First-principles data

Q: What does DFT-r2SCAN give for an O atom (bonded to 3 Ga; 2.75 Å from the defect) at an O vacancy (charge +2; the missing O was bonded to 2 Ga and 1 Zn; nearest metals Ga at 2.3 Å, Ga at 2.5 Å, Ga at 2.6 Å, Zn at 3.1 Å and Ga at 3.4 Å) in amorphous Ga-Zn oxide (Ga:Zn = 2:1) (remark: such values missed their lab check; a learned potential made the glass)?
A: The quadrupole coupling C_Q of ¹⁷O is 5.86 MHz and the field-gradient asymmetry η is 0.33.

Q: What does DFT-r2SCAN give for a Zn atom (neighbours O at 1.94, 1.96 and 2.02 Å; H at 1.69 Å; nearest metal Ga at 3.08 Å; 1.69 Å from the defect) at an O vacancy holding one H (charge 0; as H on metal; the missing O was bonded to 1 In, 1 Ga and 1 Zn; nearest metals Ga at 1.9 Å, Zn at 2.0 Å, In at 2.1 Å, In at 3.2 Å and In at 3.2 Å) in non-crystalline In–Ga–Zn oxide with [In]:[Ga]:[Zn] = 2:3:1 (remark: not checked against measurements; a learned potential made the glass; it may ionize in a larger cell; the isotropic part lacks core polarization; this form is never the stable one in HSE06)?
A: The isotropic ⁶⁷Zn hyperfine coupling is 50.5 MHz, the principal ⁶⁷Zn hyperfine value (smallest in size) is 48.2 MHz, the principal ⁶⁷Zn hyperfine value (middle in size) is 48.8 MHz and the principal ⁶⁷Zn hyperfine value (largest in size) is 54.4 MHz.

Task: estimate the r2SCAN on r2SCAN+rVV10 geometries result for a C atom (bonded to 3 F and C) of intact adsorbed CF3COOH on pristine W(110) (areal coverage of 0.88 per square nanometer).
Answer: Bader charge of C (ground state) 1.86 e, Bader charge of C (with the core hole, counting its charge) 0.85 e and adsorbate's gain of Bader electrons with the core hole (which overstates the charge transfer) 0.50

Q: What does DFT-r2SCAN give for an O atom (bonded to 3 In and 1 Ga at 2.07 to 2.19 Å) in amorphous In-Ga oxide (In:Ga = 1:1) (defect-free, quenched sample 8) (remark: such values missed their lab check; a learned potential made the glass)?
A: The quadrupole coupling C_Q of ¹⁷O is 1.78 MHz and the field-gradient asymmetry η is 0.76.

Q: What does DFT-r2SCAN give for Ge interstitial at the 90° Shockley partial dislocation in Ge (Fd-3m) (Burgers vector 1/6⟨112⟩, line along ⟨110⟩, glide plane (111), core structure: glide set, with the single-period reconstruction, one defect per 16.1 Å of line) (remark: this method missed its lab check in Si; may include the metastable core's own relaxation)?
A: The binding energy to the dislocation (positive if they attract, Fermi level 0.02 eV above the valence band) is 2.02 eV and the binding energy to the dislocation (positive if they attract, Fermi level 0.25 eV above the valence band) is 2.31 eV.

Q: What does DFT-r2SCAN give for θ-CuAl₂(001) (Al-terminated)/TiN(001) CSL interface with Mg in place of Al (1 solute per 0.72 nm², 1:4 surface unit cell match, twist angle 0°, TiN strain 0.3% and 0.3%) (remark: not checked against measurements; an idealized interface, with no sites tried inside the TiN)?
A: The segregation energy from a substitutional site in bulk CuAl2 (negative if bound) (most stable site) is -0.06 eV.

Task: estimate the r2SCAN on HSE06 geometries result for Hf(Al)-Hf(Al) in w-AlN (charge 0, spin 1, about Cs symmetry, nucleus: Al with 4 N at 1.80 to 1.90 Å, 3.28 Å from the atom with the most spin) (remark: the ground state is unsure).
Answer: quadrupole coupling eQVzz/h of ²⁷Al 3.38 MHz and net spin on the atom (in its Voronoi cell) 0.020 electrons

Task: estimate the binary-encounter-Bethe (BEB) theory on G0W0 levels//ωB97X-D3(BJ) result for gaseous Zr(OMe)3(SMe) (name: (methanethiolato)trimethoxozirconium) (remark: not checked against measurements).
Answer: total electron-impact ionization cross section at 70 eV 26.9 Å², total electron-impact ionization cross section at 100 eV 26.3 Å², total electron-impact ionization cross section at 200 eV 21.0 Å², total electron-impact ionization cross section at 500 eV 12.4 Å² and total electron-impact ionization cross section at 1000 eV 7.55 Å²

Task: estimate the RPBE//rev-vdW-DF2 result for the elementary step SiH₄* → SiH₃* + H* on F-covered Ir(211) with 14.6 preadsorbed F atoms per nm² (supercell area of 1.09 nm²) (remark: the layer rearranges into a lower form than its reference; it may split as it lands; the layer has a lower arrangement that the search missed; counts from the reactant's rearranged layer; the top may be too high, as its layer is in a higher form than the reactant's; the barrier may be too low, as DFT didn't follow the whole path; the reactant is unbound in this method, so this means little).
Answer: activation barrier from the adsorbed reactant 1.55 eV

Q: What does DFT-r2SCAN give for non-crystalline In–Ga–Zn oxide with [In]:[Ga]:[Zn] = 10:1:1 (free of defects) (remark: such values missed their lab check; a learned potential made the glass)?
A: The mean size of the quadrupole coupling C_Q of ⁶⁷Zn (highest of 7 quenched samples) is 27.4 MHz, the scatter (1σ) of the mean size of the quadrupole coupling C_Q of ⁶⁷Zn (over 7 quenched samples) is 4.1 MHz, the mean size of the quadrupole coupling C_Q of ⁷¹Ga (mean over 7 quenched samples) is 14.7 MHz, the mean size of the quadrupole coupling C_Q of ⁷¹Ga (lowest of 7 quenched samples) is 11.9 MHz, the mean size of the quadrupole coupling C_Q of ⁷¹Ga (highest of 7 quenched samples) is 17.0 MHz and the scatter (1σ) of the mean size of the quadrupole coupling C_Q of ⁷¹Ga (over 7 quenched samples) is 2.0 MHz.

Q: What does r2SCAN molecular dynamics give for the recoil ejection of Zn from the surface of rearranged form of fluorinated wurtzite ZnO(10-10), with F (kick along the outward normal to the Zn atom, which has 4 Zn-F and 1 Zn-O bonds to the surface and lies 1.34 Å below the highest atom, 1.34 nm² cell at 0 K, one trajectory after a recoil of 4.854 eV, the departing fragment being the kicked atoms with any ligands that hung on them, less any that have broken away) (remark: may be off, as the trajectory didn't conserve energy well)?
A: The magnetic moment within the departing fragment's atomic spheres (at 15.32 fs) is 0.00 μB, the magnetic moment within the departing fragment's atomic spheres (at 33 fs) is 0.00 μB, the magnetic moment within the departing fragment's atomic spheres (at 50.99 fs) is 0.00 μB, the magnetic moment within the departing fragment's atomic spheres (at 74.99 fs) is 0.00 μB, the magnetic moment within the departing fragment's atomic spheres (at 104.99 fs) is 0.00 μB and the magnetic moment within the departing fragment's atomic spheres (at 152.99 fs) is 0.00 μB.

Task: estimate the ωB97M-V//r2SCAN+rVV10 result for the reaction Al(OiPr)2* + F* → Al vacancy + AlF(OiPr)2(g) at a top Al atom (originally bonded to 5 F) on fivefold-coordinated site on the α-AlF₃ (01-12) surface (1.92 nm² supercell) (remark: not checked against measurements; a state may be metastable).
Answer: desorption energy of the etch product 5.62 eV